Simulation summary

Task: estimate the PBEsol ΔSCF on r2SCAN geometries result for a complex of a magnesium-on-gallium substitution and the hydrogen interstitial in zinc-blende GaAs [No. 216] (charge 0, atom: As with 3 Ga at 2.42 to 2.43 Å and 1 Mg at 2.48 Å, 2.5 Å from the defect) (remark: such values missed their lab check; one k-point can split like atoms by about 0.3 eV).
Answer: change in arsenic 3d binding energy from its perfect-crystal value -0.36 eV

Q: What does PBEsol ΔSCF on HSE06 geometries give for an As atom (bonded to 1 As at 2.44 Å, 1 Al at 2.46 Å, 1 Ga at 2.60 Å and 1 In at 2.70 Å; 4.3 Å from the defect's centre; 1.2 Å into the In0.5Ga0.5As from the interface) at a regular As-As bond with added 2 H (charge +2; 1.1 Å into the In0.5Ga0.5As from the interface) in a stack of overlayer of Al<sub>2</sub>O<sub>3</sub> on (001)-oriented In<sub>0.5</sub>Ga<sub>0.5</sub>As terminated by arsenic atoms (remark: atoms' shifts narrowly missed their lab check; one small model of the interface; the alloy is an ordered stand-in; atoms move off their sites)?
A: The As 3d core-level shift relative to the mean binding energy inside defect-free In<sub>0.5</sub>Ga<sub>0.5</sub>As is 0.79 eV, the As 3d ΔBE (initial-state part, ref. mean BE inside In<sub>0.5</sub>Ga<sub>0.5</sub>As without the defect) is 0.70 eV and the contribution of final-state effects to the arsenic 3d XPS peak shift from the mean position inside the In<sub>0.5</sub>Ga<sub>0.5</sub>As without the defect is 0.09 eV.

Task: estimate the r2SCAN ΔSCF result for a complex of an arsenic vacancy and the hydrogen interstitial in zinc-blende AlAs [No. 216] (charge -2, atom: As with 4 Al at 2.44 to 2.91 Å, 2.2 Å from the defect) (remark: such values missed their lab check; one k-point can split like atoms by about 0.3 eV).
Answer: change in arsenic 3d binding energy from its perfect-crystal value -1.05 eV, initial-state contribution to the As 3d core-level shift relative to the perfect crystal -0.91 eV and final-state term of the As 3d CLS (referenced to the defect-free bulk) -0.14 eV